Calculated properties

When a vertical ZrS₂/HfNI heterostructure of monolayers is calculated with r²SCAN+rVV10, the E_b is 14.7 meV/Å², the interlayer separation is 3.55 angstrom and the interface dipole energy is 0.136 eV.
We ran r²SCAN+rVV10 on fcc Ag (110) deposited on tetragonal Cu₂S (101) and found that its minimum interfacial distance is 2.47 angstrom and its interface dipole potential is -0.534 eV.
We ran r²SCAN+rVV10 with HSE06 band edges on rhombohedral KLaO₂ (101̄4) deposited on cubic ZrO₂ (110), lattice match 2 and found that its valence-band edge of KLaO₂ above that of ZrO₂ is -0.422 eV and its conduction-band edge of KLaO₂ above that of ZrO₂ is -0.288 eV.
We ran r²SCAN+rVV10 with HSE06 band edges on cubic SrO (100) deposited on kesterite Cu₂ZnSnS₄ (100) and found that its valence-band edge of SrO above that of Cu₂ZnSnS₄ is -1.78 eV and its conduction-band edge of SrO above that of Cu₂ZnSnS₄ is 1.67 eV.